Simulation summary

Calculations on a free-standing (001) film of 6 cation layers cut from polar orthorhombic (Pca21) ZrO2 (polar axis c, 1×2 cell, with 2 × (OH⁻ added on the positive face and H⁺ added on the negative face), doped with 2 Dy for Zr and 1 O vacancy per 53 Å² cell, dopants in the outermost cation layer at the polarization's positive face) with r2SCAN+rVV10 (remark: not checked against measurements; includes a lasting rearrangement of the host) yield a mean effective coordination number (ECoN) of Dy of 5.8, a ⟨d_bond⟩ of Dy of 2.287 Å, a mean QTAIM charge of Dy of 2.13 e, a min. Dy–Dy pair distance of 3.70 Å, a minimum Dy–oxygen vacancy separation of 2.49 Å and a mean bond-vector change far from the dopant atoms of 0.02 Å.